{"formula": "antifluorite Mg2C", "case": "under uniaxial strain of -2.4% in the [001] direction", "xc": "LDA", "mean electron mass [electron masses]": 0.27}
{"formula": "Y2O3", "sg": "P21/m, no. 11", "case": "+1.5% biaxial strain parallel to (010)", "xc": "r2SCAN", "mean electron mass [electron masses]": 0.99}
{"formula": "Y6ScInN8", "sg": "P2/m, no. 10", "case": "-0.5% biaxial strain parallel to (001)", "xc": "PBE", "mean electron mass [electron masses]": 0.24}
{"formula": "LuGa2AlSe6", "sg": "R3, no. 146", "xc": "PBEsol", "mean electron mass [electron masses]": 0.10}
{"formula": "Sc3InAl2N6", "sg": "Amm2, no. 38", "xc": "mBJ", "mean electron mass [electron masses]": 0.45}
{"formula": "Mo2SSe3", "sg": "P3m1, no. 156", "xc": "r2SCAN", "mean electron mass [electron masses]": 0.64}
{"formula": "PbSnTi2O6", "sg": "P4/mmm, no. 123", "xc": "PBE", "remark": "doubtful", "mean electron mass [electron masses]": 0.67}
{"formula": "Zn3SeTe2", "sg": "P3m1, no. 156", "case": "+2% biaxial strain parallel to (0001)", "xc": "r2SCAN+rVV10", "mean electron mass [electron masses]": 0.13}
{"formula": "W3MoS7Te", "case": "sheet", "xc": "revTPSS", "mean electron mass [electron masses]": 0.37}
{"formula": "AlIn2GaAs4", "sg": "P-42m, no. 111", "case": "under uniaxial strain of -0.8% in the [001] direction", "xc": "r2SCAN", "mean electron mass [electron masses]": 0.06}
{"formula": "HgTiO3", "sg": "Imma, no. 74", "xc": "PBEsol", "mean electron mass [electron masses]": 0.41}
{"formula": "Cs2ClBr", "sg": "P4/mmm, no. 123", "case": "-3% biaxial strain parallel to (001)", "xc": "PBEsol", "mean electron mass [electron masses]": 0.45}
{"formula": "GaAlSb2", "sg": "Pmn21, no. 31", "xc": "r2SCAN+D4", "mean electron mass [electron masses]": 0.16}
{"formula": "In6Ga2Se5S3", "sg": "Pm, no. 6", "case": "-2.4% biaxial strain parallel to (001)", "xc": "PBE+D3(BJ)", "mean electron mass [electron masses]": 0.14}
{"formula": "La2Lu2N3F3", "sg": "Pm", "xc": "r2SCAN", "mean electron mass [electron masses]": 0.78}
{"formula": "SbI3", "sg": "P63", "case": "-3.6% uniaxial strain along [11-20], other dimensions held", "xc": "rev-vdW-DF2", "mean electron mass [electron masses]": 0.42}
{"formula": "Pb3Sn2Se2Te3", "sg": "I4mm, no. 107", "case": "under uniaxial strain of -1.5% in the [110] direction", "xc": "PBE", "remark": "doubtful: the gap is so narrow that the bands may be inverted", "mean electron mass [electron masses]": 0.20}
{"formula": "Ba2SrHfTi2O9", "sg": "Cmmm, no. 65", "xc": "PBE", "mean electron mass [electron masses]": 0.68}
{"formula": "γ-TeO2", "sg": "P212121", "xc": "PBE", "mean electron mass [electron masses]": 0.71}
{"formula": "BiInS2Te", "sg": "Imm2, no. 44", "xc": "PBE", "mean electron mass [electron masses]": 0.91}
{"formula": "SnSiSSe3", "sg": "P3m1, no. 156", "xc": "rev-vdW-DF2", "mean electron mass [electron masses]": 0.35}
{"formula": "MgZnCl4", "sg": "C2/m", "case": "+3.6% biaxial strain in the (100) plane", "xc": "PBE+D3(BJ)", "mean electron mass [electron masses]": 0.46}
{"formula": "InGaAl2O6", "sg": "R3", "case": "+2.4% biaxial strain in the (0001) plane, other dimensions held", "xc": "PBE", "mean electron mass [electron masses]": 0.26}
{"formula": "SnSi3O8", "sg": "R3m, no. 160", "xc": "optB86b-vdW", "mean electron mass [electron masses]": 0.73}